Compound, Symmetry, System, Theory, Result
orthorhombic HfIn7Bi8, #44, middle pair, HSE12, density of states within about 0.4 eV of the Fermi energy 0.318 states/eV per atom
monoclinic hafnium tritelluride, #11, "Ti_Hf defect, 1 in 8", r2SCAN+D3(BJ), density of states within about 0.4 eV of the Fermi energy 0.292 states/eV per atom
hexagonal Hf4GaSnN2, #187, "neutral O_i defect, 32-atom cell", DFT-r2SCAN, density of states within about 0.4 eV of the Fermi energy 0.325 states/eV per atom
Ba2Nb5O9, P4/mmm, -, DFT-r2SCAN, density of states within about 0.4 eV of the Fermi energy 0.168 states/eV per atom
tetragonal TiNbMo6, #123, -, DFT-HSE06, density of states within about 0.4 eV of the Fermi energy 0.526 states/eV per atom
LaPdAl11, C2/m, "Cu substituting for Pd, 1 in 4", HISS, density of states within about 0.4 eV of the Fermi energy 0.363 states/eV per atom
MoNi9Al2, P4/mmm, "Mn substituting for Ni (site 4 of 4), 5.56% Mn", DFT-r2SCAN, density of states within about 0.4 eV of the Fermi energy 0.620 states/eV per atom; electron spin polarization in an energy window around EF -24.11 %; net spin magnetic moment per cell 2.688 μB; highest spin moment of any atom 2.754 μB
monoclinic ordered Zr0.75Ti0.25N, #12, "O_N defect (next to 2 Ti and 4 Zr), 6.25% O", MS1, density of states within about 0.4 eV of the Fermi energy 0.365 states/eV per atom